Calculated properties

Formula, Symmetry, Case, Functional, Remark, Result
CdHgSSe, P3m1, "Al substituting for Hg (next to 1 S and 3 Se), 25% Al", HSE06, -, calculated energy of the lowest unoccupied state relative to the highest occupied state 0.000 eV
Ag2InBS4(100) slab, #82, 8.3 Å slab, HSE06, -, ⟨d_NN⟩ 2.116 angstrom; height difference between the highest and lowest nuclei in the film 8.272 angstrom; separation of the closest pair of atoms 1.893 angstrom
NiCu3(001) slab, #59, 8.6 Å slab, PBEsol, -, mean density of states in a window of roughly ±0.2 eV centred on E_F 0.482 states/eV per atom
Ti4Fe2As3, Amm2, "(010) surface, 16.6 Å film", r2SCAN, doubtful, specific surface energy 1.71 J m-2
HgZn3Te4, #6, "neutral vacancy on the Te sublattice (V_Te) (site 3 of 4), pure-element reservoirs, 32-atom supercell", LDA, doubtful: it includes the strain energy of another functional's geometry, ΔE_f 2.38 eV
ScIn2Ga4AlAs8, #6, -, HSE06, -, ΔE_f -0.50 eV atom⁻¹
Cs5F4Cl, C2/m, "neutral F vacancy (site 1 of 2), 30-atom cell", r2SCAN, -, net μ_spin per cell 1 μB; maximum local spin moment 0.024 μB
TaAu5, #12, -, HSE06, -, mean density of states in a window of roughly ±0.2 eV centred on E_F 0.381 states/eV per atom
SrAu2Ga, P63/mmc, -, PBEsol, -, mean density of states in a window of roughly ±0.2 eV centred on E_F 0.468 states/eV per atom; Voigt–Reuss–Hill shear modulus 26.00 GPa; E_VRH 68.12 GPa; elastic constant C11 122.5 GPa; elastic constant C12 67.13 GPa; elastic constant C13 36.22 GPa
Au2Ag4In3Sn, #38, -, r2SCAN, -, calculated energy gap 0.00 eV
scheelite HfGeO4(101) slab, -, 8.8 Å slab, HSE06, -, ⟨d_NN⟩ 1.810 angstrom; height difference between the highest and lowest nuclei in the film 8.231 angstrom; separation of the closest pair of atoms 1.722 angstrom
Mg2VI6, #162, -, rVV10, without LO-TO splitting, highest Γ-point phonon frequency 231 cm-1
Pd13Te3, #227, "Cu on the Pd site (Cu_Pd) (next to 1 Te), 1 in every 26 substituted", r2SCAN, -, a-axis lattice constant 12.77 angstrom; average distance from the dopant site to its nearest neighbor 2.592 angstrom; ΔV_atom/V_atom -0.467 %
CoMnS3(010) slab, #11, 6.5 Å slab, r2SCAN, doubtful, work function Φ 5.45 eV
CsNa2H2F, Immm, "(010) surface, 11.5 Å film", HSE06, -, calculated min. direct gap 3.841 eV
Ag2CuAl2, #160, -, HLE17, -, mean density of states in a window of roughly ±0.4 eV centred on E_F 0.293 states/eV per atom